Calculated properties

Q: What does r2SCAN meta-GGA give for an H atom (neighbours Ga at 1.53 Å (which has 3 O), Ga at 2.10 Å (5 O); nearest O at 2.30 and 2.45 Å) at an O vacancy holding one H (charge -1; as H on metal; the missing O was bonded to 1 In, 2 Ga and 1 Zn; nearest metals Zn at 1.5 Å, Ga at 1.8 Å, Ga at 2.1 Å, Zn at 2.6 Å and In at 3.6 Å) in amorphous phase of In-Ga-Zn-O with 2:3:1 cation stoichiometry (remark: such values missed their lab check, which had only other elements; a learned potential made the glass; metals trap two of the electrons, and in HSE06 such forms are almost never as stable as charge +1)?
A: The ²H quadrupole coupling C_Q (eQV_zz/h) is 0.089 MHz and the EFG asymmetry parameter η is 0.23.

Q: What does LAK on r²SCAN geometries give for an H atom (of a hydroxyl; nearest O at 0.969 and 2.31 Å; its O has Ga at 1.83 Å (which has 4 O)) at interstitial H (charge -1; as a hydroxyl; nearest metals Ga at 2.3 Å, Ga at 2.8 Å, In at 3.3 Å, In at 3.3 Å and In at 3.6 Å) in amorphous InGaZnO4 quenched at 270 K/ps (remark: such values missed their lab check, which had only other elements; a learned potential made the glass; metals trap two of the electrons, and in HSE06 such forms are almost never as stable as charge +1)?
A: The ²H quadrupole coupling C_Q (eQV_zz/h) is 0.297 MHz and the EFG asymmetry parameter η is 0.05.

Task: estimate the HSE06 on r²SCAN geometries result for an H atom (neighbours Ga at 1.60 Å (which has 3 O), Zn at 2.22 Å (4 O); nearest O at 2.63 and 2.79 Å) at an O vacancy holding one H (charge +1; as H on metal; the missing O was bonded to 1 Ga and 3 Zn; nearest metals Ga at 1.7 Å, Zn at 2.1 Å, Zn at 2.4 Å, Zn at 2.8 Å and Zn at 3.3 Å) in amorphous phase of In-Ga-Zn-O with 1:3:6 cation stoichiometry (remark: such values missed their lab check, which had only other elements; a learned potential made the glass).
Answer: ²H quadrupole coupling C_Q (eQV_zz/h) 0.064 MHz and EFG asymmetry parameter η 0.10

Q: What does r2SCAN meta-GGA give for an H atom (neighbours In at 1.84 Å (which has 5 O), In at 2.17 Å (4 O); nearest O at 2.44 and 2.71 Å) at an O vacancy holding one H (charge +1; as H on metal; the missing O was bonded to 4 In; nearest metals In at 2.1 Å, In at 2.2 Å, In at 2.6 Å, In at 3.0 Å and In at 3.5 Å) in amorphous indium-zinc oxide (2:1 In:Zn) (remark: such values missed their lab check, which had only other elements; a learned potential made the glass)?
A: The ²H quadrupole coupling C_Q (eQV_zz/h) is 0.048 MHz and the EFG asymmetry parameter η is 0.15.